Calculated properties

CuAu-I InAlAs2, neutral As self-interstitial, 32-atom simulation cell, with respect to the elemental phases | MACE-MPA-0 (machine-learned potential) | formation energy 2.2 eV
Hf2ZrSnO8 (Fmm2), neutral antisite Zr on the Hf sublattice, 24-atom simulation cell, with respect to the elemental phases | r2SCAN meta-GGA (remark: doubtful) | formation energy 0.3 eV
Ir3Te4Se4 (P-1), neutral antisite Te on the Ir sublattice (site 1 of 3), 33-atom simulation cell, with respect to the elemental phases | DFT (PBEsol) | formation energy 1.8 eV
simple cubic Ge (Pm-3m), neutral Ge vacancy, 32-atom cell, from the pure elements | DFT (PBE) (remark: doubtful) | formation energy 0.6 eV; vs observed: Ge (Fd-3m): vacancy formation energy = 192.9 kJ/mol
Ti4HgPbC2 (P-6m2), neutral C vacancy defect, 32-atom simulation cell, with respect to the elemental phases | optB88-vdW (remark: doubtful: it includes the strain energy of another functional's geometry) | formation energy 3.4 eV
zinc-blende SiGe (F-43m), neutral antisite Si on the Ge sublattice, Ge-rich limit, 54-atom supercell | PET-OMat-S (machine-learned potential) | formation energy -0.1 eV
spinel CdGa2O4 (Fd-3m), neutral H interstitial, 28-atom cell, from the pure elements | r2SCAN meta-GGA | formation energy 1.9 eV
Ge2Sc2Te5 (P-3m1), neutral Cu interstitial, 36-atom cell, from the pure elements | PET-OMAD-S (machine-learned potential) (remark: doubtful: it includes the strain energy of another functional's geometry) | formation energy 0.2 eV
HfN (hafnium(III) nitride) (P63/mmc), neutral interstitial O atom, Hf-rich limit, 36-atom supercell | DFT (PBE) (remark: doubtful: it includes the strain energy of another functional's geometry) | formation energy -0.3 eV
PbCdTe2 (R-3m), neutral antisite Te on the Pb sublattice, 28-atom simulation cell, with respect to the elemental phases | PET-OMAD-S (machine-learned potential) | formation energy 1.1 eV
NiGa2S4 (nickel thiogallate), neutral S vacancy defect (4-fold site) in a sheet, 28-atom simulation cell, with respect to the elemental phases | SevenNet-0 (machine-learned potential) | formation energy 0.8 eV
Hf2SSe2Te (P3m1), neutral antisite Se on the Te sublattice, 24-atom simulation cell, with respect to the elemental phases | revPBE+SOC (remark: doubtful: it includes the strain energy of another functional's geometry) | formation energy -0.9 eV
HfZrO4 (Pc), neutral Zr vacancy, 24-atom cell, from the pure elements | SevenNet-l3i5 (machine-learned potential) | formation energy 15.6 eV
Ba2TiO4 (I4/mmm), neutral Ba interstitial, 35-atom cell, from the pure elements | MACE-MPA-0+D3(BJ) (machine-learned potential) | formation energy 4.2 eV
MgAl2 (Cmcm), neutral Mg vacancy defect, Al-rich limit, 36-atom supercell | SevenNet-0 (machine-learned potential) | formation energy 0.4 eV
tetragonal FeTe (P4/nmm), neutral Fe-on-Te antisite, 32-atom cell, Te-rich | PET-OMat-S (machine-learned potential) (remark: doubtful: it includes the strain energy of another functional's geometry) | formation energy 2.6 eV
PbSiGe2 (P3m1), neutral Ge vacancy defect (next to 4 Ge), 32-atom simulation cell, with respect to the elemental phases | DFT (PBE) (remark: doubtful: it includes the strain energy of another functional's geometry) | formation energy 1.3 eV
beta-LiAl (Fd-3m), neutral Li interstitial, 32-atom cell, Al-rich | DFT (PBEsol) | formation energy 2.0 eV
Ga4TeSeS2 (P3m1), neutral Se vacancy defect, 32-atom simulation cell, with respect to the elemental phases | MACE-MPA-0+D3(BJ) (machine-learned potential) | formation energy 2.8 eV
AlBAs2 (P-4m2), neutral antisite As on the Al sublattice, 32-atom simulation cell, with respect to the elemental phases | PET-OMat-S (machine-learned potential) | formation energy 2.2 eV
Pb2SSe (R-3m), neutral Pb vacancy defect, 28-atom simulation cell, with respect to the elemental phases | PET-OMat-S (machine-learned potential) | formation energy 1.9 eV
rutile tin(IV) oxide (P42/mnm), neutral interstitial H atom, Sn-rich limit, 24-atom supercell | PBEsol+D3(BJ) (remark: doubtful: it includes the strain energy of another functional's geometry) | formation energy -0.1 eV
ZrTiNbN3 (Imm2), neutral N vacancy defect (site 1 of 3), 30-atom simulation cell, with respect to the elemental phases | r2SCAN meta-GGA | formation energy 2.8 eV
GeSi3O8 (P2/m), neutral O vacancy defect (site 2 of 4), 48-atom simulation cell, with respect to the elemental phases | r2SCAN meta-GGA | formation energy 4.7 eV